Computed values

When an ordered alloy with W on 1 of 16 Cu sites in Cu (Fm-3m) (Cu<sub>15</sub>W, no net charge, symmetry Im-3m, stretched along [110], other stresses zero) is calculated with r²SCAN, the transverse strain perpendicular to the loading direction and to [001] at 8.1% tensile strain is 2.6 %, the transverse strain perpendicular to the loading direction and to [001] at 8.8% tensile strain is 3.1 % and the transverse strain perpendicular to the loading direction and to [001] at 10% tensile strain is 4.5 %.
We ran r²SCAN on dissolved Hf in niobium nitride (Nb<sub>4</sub>N<sub>3</sub>) (I4/mmm) (rich limits from the elemental reference phases or the onset of spontaneous vacancy formation, neglecting secondary compound phases) (remark: this method missed its lab check) and found that its equilibrium E<sub>a</sub> for Nb-vacancy-assisted diffusion from the ground-state site, Nb-rich is 5.59 eV and its Q (V_Nb mechanism, equilibrium, N-rich, from the most stable site) is 3.96 eV.
We ran PBE0-D3(BJ) on r2SCAN+rVV10 geometries on the reaction Mg-O + NH3 → Mg-NH2 + H-O of one molecule with one Mg-O bond in non-crystalline CaMgSi<sub>2</sub>O<sub>6</sub> (one 1.96-Å bond chosen as typical, the Mg under attack bonded to 4 O, the departing O to 1 Si, 1 Mg and 1 Ca at 104° and 127° to that bond) (remark: a learned potential made the glass) and found that its calculated HOMO–LUMO gap at Γ of the initial molecule-free cell is 6.39 eV and its calculated Γ–Γ gap of the periodic cell at the reactant-complex geometry is 6.44 eV.
When a C dangling bond (backed by three Si, a C adatom over a second-layer C) with added Cl near the interface of SiO2 on the polar faces of 4H-SiC (0.4 Å into the a-SiO<sub>2</sub> from interface 1, (0001) Si face of 4H-SiC in contact with SiO<sub>2</sub>) is calculated with HSE06 (remark: one site in one model), the net spin magnetic moment in charge state +1 is 1 μB, the shortest bond distance from the Cl atom, to a neighbouring C, charge state +1 is 1.719 Å, the IAO charge on the chlorine atom (q = +1) is 0.17 e and the largest atomic Hirshfeld spin population, on C, charge state +1 is 0.28 μB.